Mg3AgAu2 (P4/mmm)
functional: r2SCAN meta-GGA
unscreened Drude ħω_p: 8.14 eV
smallest principal value of unscreened ħω_p: 7.89 eV
lowest bulk plasmon energy: 7.82 eV
plasmonic figure of merit −ε′/ε″ at 633 nm: 1.7
αs (opaque sample): 15 %
luminous transmittance of a 10 nm thick film: 23 %

Ca2MgAg3 (P63/mmc, #194)
functional: r2SCAN meta-GGA
unscreened Drude ħω_p: 4.80 eV
smallest principal value of unscreened ħω_p: 4.72 eV
lowest bulk plasmon energy: 4.03 eV
optical transparency window width ΔE above the plasmon: 0.00 eV
plasmonic figure of merit −ε′/ε″ at 633 nm: 2.6
αs (opaque sample): 18 %

B2 GdAu
functional: r2SCAN meta-GGA
unscreened Drude ħω_p: 5.00 eV
lowest bulk plasmon energy: 11.63 eV
plasmonic figure of merit −ε′/ε″ at 633 nm: 0.42
αs (opaque sample): 40 %
luminous transmittance of a 10 nm thick film: 42 %
absorptive part ε2 of the interband dielectric function averaged from 800 to 2500 nm: 31

Pt4GaSi3 (Pm, #6)
functional: r2SCAN meta-GGA
unscreened Drude ħω_p: 4.55 eV
smallest principal value of unscreened ħω_p: 4.03 eV
lowest bulk plasmon energy: 19.35 eV
αs (opaque sample): 52 %
luminous transmittance of a 10 nm thick film: 27 %
width of the hyperbolic frequency range: 0.00 eV